Crystal & Space group & System & Theory & Remark & Result \\
\hline
VNi3Te8 & - & sheet, +2.25% biaxial strain in its plane & PBEsol & - & nearest-neighbor distance averaged over all atoms 2.557 Å; out-of-plane distance between the outermost atoms 3.237 Å; minimum first-shell coordination distance d$_{min}$ of Ni 2.525 Å; distance from Ni to its farthest first-shell neighbor 2.585 Å \\
SnPtSe4 & - & sheet, +1% biaxial strain in its plane & PBEsol & - & nearest-neighbor distance averaged over all atoms 2.545 Å; out-of-plane distance between the outermost atoms 2.965 Å; minimum first-shell coordination distance d$_{min}$ of Se 2.511 Å; distance from Se to its farthest first-shell neighbor 2.713 Å \\
WO$_3$ & Pm$\bar{3}$m & under biaxial strain of +1.6% in the (110) plane, other dimensions fixed & LDA & - & nearest-neighbor distance averaged over all atoms 1.901 Å \\
24R-SiC & R3m & +1.5% biaxial strain in the (0001) plane, other dimensions held & PBEsol & - & nearest-neighbor distance averaged over all atoms 1.897 Å; minimum first-shell coordination distance d$_{min}$ of Si 1.896 Å; distance from Si to its farthest first-shell neighbor 1.911 Å \\
TiSn$_2$S$_3$Se$_3$ & - & 2D sheet, uniaxial strain of -0.5% parallel to the shortest primitive vector & r2SCAN & - & nearest-neighbor distance averaged over all atoms 2.528 Å; out-of-plane distance between the outermost atoms 2.953 Å; minimum first-shell coordination distance d$_{min}$ of S 2.392 Å; distance from S to its farthest first-shell neighbor 2.627 Å; in-plane transverse strain 0.160 % \\
Rb$_2$NiTe$_2$ & Immm & under +1.5% shear between [100] and [010] & PBE & - & nearest-neighbor distance averaged over all atoms 3.011 Å; minimum first-shell coordination distance d$_{min}$ of Rb 3.691 Å; distance from Rb to its farthest first-shell neighbor 4.701 Å \\
Ca$_2$H$_3$PO$_6$ & P$\bar{6}$2m & under uniaxial strain of +3.6% in the [0001] direction, other dimensions fixed & r2SCAN & - & nearest-neighbor distance averaged over all atoms 1.402 Å; minimum first-shell coordination distance d$_{min}$ of P 1.476 Å; distance from P to its farthest first-shell neighbor 1.476 Å \\
cementite (Fe$_3$C) & Pnma & under uniaxial strain of +2% in the [001] direction, other dimensions fixed & PBE & - & nearest-neighbor distance averaged over all atoms 2.000 Å; minimum first-shell coordination distance d$_{min}$ of C 1.982 Å; distance from C to its farthest first-shell neighbor 2.020 Å \\
ordered In$_{0.75}$Ga$_{0.25}$Se & P3m1 & under uniaxial strain of +2% in the [1$\bar{1}$00] direction, other dimensions fixed & PBE+D3(BJ) & - & nearest-neighbor distance averaged over all atoms 2.624 Å; minimum first-shell coordination distance d$_{min}$ of Ga 2.547 Å; distance from Ga to its farthest first-shell neighbor 2.632 Å \\
HfW$_7$N$_8$ & Cmmm & at the lattice parameters of HfNb$_7$N$_8$ & r2SCAN & - & nearest-neighbor distance averaged over all atoms 2.102 Å; W-site bond length averaged over the 6 nearest neighbours 2.235 Å \\
SnSi2CGe2 & Imm2 & +4.5% shear strain between [001] and [100] & PBEsol & - & nearest-neighbor distance averaged over all atoms 2.218 Å; minimum first-shell coordination distance d$_{min}$ of Sn 2.264 Å; distance from Sn to its farthest first-shell neighbor 2.264 Å \\
Fe2PdMn & P3m1 & +2% biaxial strain in the (0001) plane, other dimensions held & PBEsol & not the ground state; doubtful & nearest-neighbor distance averaged over all atoms 2.448 Å; minimum first-shell coordination distance d$_{min}$ of Mn 2.341 Å; distance from Mn to its farthest first-shell neighbor 2.631 Å \\
NaReO$_4$ & I4$_1$/a & at the lattice parameters of AgReO$_4$ & PBE & - & nearest-neighbor distance averaged over all atoms 1.876 Å; Na-site bond length averaged over the 8 nearest neighbours 2.662 Å \\
PtNi$_3$Al$_4$ & P4/mmm & under biaxial strain of +2% in the (100) plane, other dimensions fixed & PBE & - & nearest-neighbor distance averaged over all atoms 2.555 Å; minimum first-shell coordination distance d$_{min}$ of Pt 2.651 Å; distance from Pt to its farthest first-shell neighbor 3.007 Å \\
Sc$_2$TaNbO$_8$ & C2 & at the lattice parameters of Y$_2$TaNbO$_8$ & PBE & - & nearest-neighbor distance averaged over all atoms 1.970 Å; Sc-site bond length averaged over the 8 nearest neighbours 2.365 Å \\
ZrSeTe & - & 2D sheet, +0.8% in-plane uniaxial strain perpendicular to the shortest lattice vector & PBEsol & - & nearest-neighbor distance averaged over all atoms 2.735 Å; out-of-plane distance between the outermost atoms 3.375 Å; minimum first-shell coordination distance d$_{min}$ of Te 2.898 Å; distance from Te to its farthest first-shell neighbor 2.902 Å; in-plane transverse strain -0.120 % \\